{"compound": "gas-phase insertion Ni(tmeda)Cl2 + SiH2 → Ni(SiH2Cl)(tmeda)Cl", "system": "tmeda: tetramethylethylenediamine", "method": "r2SCAN-D4//ωB97X-D3(BJ)", "remark": "the same calculation in ωB97M-V missed its lab check on transition metals' reaction enthalpies", "heat of reaction ΔH at 298 K [kJ mol⁻¹]": -253.6}
{"compound": "β-Si3N4 (0001) slab with 6.0 surface NH2 and 6.0 surface NH per square nanometer", "system": "etch step (*N)2(*NH)Si(NH2) + HCl(g) → (*N)(*NH)SiCl(NH2) + *NH (HCl breaking the Si-N back bond (to *N)), surface unit cell of 1.50 nm²", "method": "r2SCAN+rVV10", "remark": "not checked against measurements", "ΔE_rxn (separated reactants → product) [eV]": 0.51}